| Compound | Space group | System | Theory | Remark | Formation energy [eV] |
|---|---|---|---|---|---|
| orthorhombic niobium tungsten chromium nitride (Nb<sub>4</sub>WCr<sub>3</sub>N<sub>4</sub>) | Amm2, #38 | neutral Cr vacancy defect (14-fold site), 24-atom cell, from the pure elements | hybrid DFT (HSE06) | doubtful: it includes the strain energy of another functional's geometry | 2.7 |
| tetragonal Nb-Pt-Sn compound NbPt<sub>6</sub>Sn | P4/mmm, #123 | neutral Sn vacancy defect, 32-atom cell, from the pure elements | MS-B86bl | doubtful: it includes the strain energy of another functional's geometry | 1.1 |
| Pb2Cd2SnSe5 | C2/m | neutral H interstitial, 30-atom cell, from the pure elements | PET-OMat-S (machine-learned potential) | - | 0.9 |
| hexagonal Nb-Ni-Sn compound NbNiSn | P6<sub>3</sub>/mmc, #194 | neutral Ni vacancy defect, 36-atom cell, from the pure elements | DFT (r2SCAN) | - | 0.6 |